Calculated properties

We ran transition-state theory on rev-vdW-DF2//r²SCAN+rVV10 on the reaction O-H* + Ru(PhEt)(Et-chd) → O-Ru(PhEt)(Et-chd·H)* (Ru(PhEt)(Et-chd) = (1-ethyl-1,4-cyclohexadiene)(ethylbenzene)ruthenium) at a full inhibitor layer of butylphosphonic acid (bound by BuPO3H2 + OH* → PC4H10O3* + H2O; 0.7 per nm²) on methylated amorphous SiO2 (a model of SiOCH), with 2.8 Si-CH3 and 1.4 OH per nm² (1.45 nm² cell, gas at 10 Pa) (remark: not checked against measurements; one patch of a glass that a learned potential made; the slab may have a lower form; with estimated vibrations) and found that its activation energy of the reaction from the adsorbed state, from the local Arrhenius slope at 250 °C is 1.84 eV, its log10 k_fwd (k_fwd in s⁻¹, adsorbed reactant) at 250 °C is -5.1, its log10 of the back-reaction rate constant in s⁻¹ at 250 °C is 5.9 and its log10(forward TOF / s⁻¹) at 250 °C, without the back reaction is -13.0.
When the reaction Ru(tmm)(CO)3 → Ru(tmm)(CO)2* + CO* (Ru(tmm)(CO)3 = tricarbonyl(trimethylenemethane)ruthenium) at a full inhibitor layer of butylamine (bound by BuNH2 → C4H10N* + ½ H2; 2.5 per nm²), less one molecule per cell, on bare (0001) face of ruthenium (at a gas pressure of 10 Pa, in a 1.57 nm² simulation cell) is calculated with transition-state theory on r²SCAN+rVV10 (remark: not checked against measurements; with estimated vibrations), the activation energy of the reaction from the adsorbed state, from the local Arrhenius slope at 250 °C is 0.16 eV, the log10 of the frequency factor for reaction of the adsorbed molecule in s⁻¹ at 250 °C is 13.1, the log10 k_fwd (k_fwd in s⁻¹, adsorbed reactant) at 250 °C is 11.5, the log10 of the back-reaction rate constant in s⁻¹ at 250 °C is 10.3 and the log10(forward TOF / s⁻¹) at 250 °C, without the back reaction is 4.2.
We ran transition-state theory on rev-vdW-DF2//r²SCAN+rVV10 on the reaction [C3H6Cl2Si]H* + RuO4 → [C3H6Cl2Si]ORuO2(OH)* at a full inhibitor layer of trichloro(propyl)silane (bound by Si(nPr)Cl3 + H* → SiC3H7Cl2* + HCl; 2.6 per nm²), less one molecule per cell, on amorphous Si₃N₄ surface with 4.3 NH₂ nm⁻² and 4.3 NH nm⁻² (at a gas pressure of 10 Pa, in a 1.16 nm² simulation cell) (remark: not checked against measurements; from a constrained structure, not a true saddle; its edge-sharing tetrahedra may be unusually reactive; one patch of a glass that a learned potential made; the slab has a lower form; with estimated vibrations) and found that its activation energy of the reaction from the adsorbed state, from the local Arrhenius slope at 250 °C is 1.00 eV, its log10 k_fwd (k_fwd in s⁻¹, adsorbed reactant) at 250 °C is 1.7, its log10 of the back-reaction rate constant in s⁻¹ at 250 °C is 0.1 and its log10(forward TOF / s⁻¹) at 250 °C, without the back reaction is -6.6.
When the reaction Ru(tmm)(CO)3 → Ru(tmm)(CO)2* + CO (Ru(tmm)(CO)3 = tricarbonyl(trimethylenemethane)ruthenium) at a full inhibitor layer of 3-hexyne (bound by hexyne + H* → C6H11*; 2.5 per nm²), less one molecule per cell, on amorphous HfO₂ surface bearing 6.7 OH groups per nm² (at a gas pressure of 10 Pa, in a 1.19 nm² simulation cell) is calculated with transition-state theory on ωB97M-V//r²SCAN+rVV10 (remark: not checked against measurements; one patch of a glass that a learned potential made; with estimated vibrations), the activation energy of the reaction from the adsorbed state, from the local Arrhenius slope at 250 °C is 1.78 eV, the log10 k_fwd (k_fwd in s⁻¹, adsorbed reactant) at 250 °C is -4.0, the log10 of the back-reaction rate constant in s⁻¹ at 250 °C is 11.0 and the log10 of the reaction probability at 250 °C is -14.1.
We ran transition-state theory on rev-vdW-DF2//r²SCAN+rVV10 on the reaction HfCp2Me2 → Hf(C5H5)2Me* + Me* (HfCp2Me2 = bis(cyclopentadienyl)dimethylhafnium) at a full inhibitor layer of pyridine (bound by pyridine → C5H4N* + ½ H2; 4.7 per nm²) on bare W(110) (1.48 nm² cell, gas at 10 Pa) (remark: not checked against measurements; a higher saddle may lie on the way; the reference layer relaxed to a lower form; with estimated vibrations) and found that its activation energy of the reaction from the adsorbed state, from the local Arrhenius slope at 250 °C is 3.12 eV, its log10 k_fwd (k_fwd in s⁻¹, adsorbed reactant) at 250 °C is -20.0, its log10 of the back-reaction rate constant in s⁻¹ at 250 °C is -6.0 and its log10 of the reaction probability at 250 °C is -33.3.
When the reaction Hhfac → hfac* + H* (by O-H scission; Hhfac = hexafluoroacetylacetone (enol)) on bare (111) face of copper (at a gas pressure of 10 Pa, in a 0.88 nm² simulation cell) is calculated with transition-state theory on optB88-vdW//r²SCAN+rVV10 (remark: r2SCAN+rVV10 missed its lab check on sticking probabilities), the activation energy of the reaction from the adsorbed state, from the local Arrhenius slope at 250 °C is 0.34 eV, the log10 k_fwd (k_fwd in s⁻¹, adsorbed reactant) at 250 °C is 10.8, the log10 of the back-reaction rate constant in s⁻¹ at 250 °C is 4.9 and the log10 of the reaction probability at 250 °C is -5.3.
We ran transition-state theory on HSE06-D3(BJ)//r²SCAN+rVV10 on the reaction [C6H6N]* + W(CO)6 → [C6H6N]W(CO)5* + CO at a full inhibitor layer of aniline (bound by aniline + OH* → C6H6N* + H2O; 4.5 per nm²), less one molecule per cell, on amorphous Al₂O₃ surface bearing 7.2 OH groups per nm² (at a gas pressure of 10 Pa, in a 1.11 nm² simulation cell) (remark: not checked against measurements; one patch of a glass that a learned potential made; the slab has a lower form; with estimated vibrations) and found that its activation energy of the reaction from the adsorbed state, from the local Arrhenius slope at 250 °C is 1.98 eV, its log10 k_fwd (k_fwd in s⁻¹, adsorbed reactant) at 250 °C is -6.9, its log10 of the back-reaction rate constant in s⁻¹ at 250 °C is 4.0 and its log10 of the reaction probability at 250 °C is -18.8.
When the reaction Et2S → C2H5S* + C2H5* (Et2S = diethyl sulfide) on bare TiN(100) (1.16 nm² cell, gas at 10 Pa) is calculated with transition-state theory on optB88-vdW//r²SCAN+rVV10 (remark: r2SCAN+rVV10 missed its lab check on sticking probabilities), the activation energy of the reaction from the adsorbed state, from the local Arrhenius slope at 250 °C is 1.03 eV, the log10 k_fwd (k_fwd in s⁻¹, adsorbed reactant) at 250 °C is 4.3, the log10 of the back-reaction rate constant in s⁻¹ at 250 °C is -0.7 and the log10(forward TOF / s⁻¹) at 250 °C, without the back reaction is 1.2.